DFT results

Calculations on dinickel germanide [P6$_3$/mmc, #194] (+1% biaxial strain parallel to (0001)) with PBEsol yield a lowest zone-center optical phonon frequency (negative if imaginary) of 86.62 cm^-1. With PBEsol, we obtain for AgIn3P2Te2 [P-4m2] a lowest zone-center optical phonon frequency (negative if imaginary) of 26.75 cm^-1. Calculations on Mg$_3$CdHg$_2$S$_6$ [C2/m, #12] with PBEsol yield a lowest zone-center optical phonon frequency (negative if imaginary) of 39.33 cm^-1. Calculations on CaMgSeS [Amm2] with HSE06 yield a lowest zone-center optical phonon frequency (negative if imaginary) of -117.5 cm^-1. With SevenNet-l3i5 (machine-learned potential), we obtain for Au$_2$Ag$_2$SnSb [I4mm, #107] (with the lattice vectors of Au$_2$Cu$_2$SnSb) a lowest zone-center optical phonon frequency (negative if imaginary) of 48.34 cm^-1. Calculations on Co$_2$Zn$_2$Ge [P$\bar{3}$m1, #164] (-2.4% [11$\bar{2}$0] uniaxial strain) with HSE06 yield a lowest zone-center optical phonon frequency (negative if imaginary) of 118.1 cm^-1. Calculations on YCo$_2$Ge$_2$ [I4/mmm, #139] (+3% biaxial strain parallel to (001)) with r2SCAN yield a lowest zone-center optical phonon frequency (negative if imaginary) of 135.8 cm^-1. With SevenNet-0 (machine-learned potential), we obtain for EuRhSi [P4/nmm] a lowest zone-center optical phonon frequency (negative if imaginary) of 69.72 cm^-1.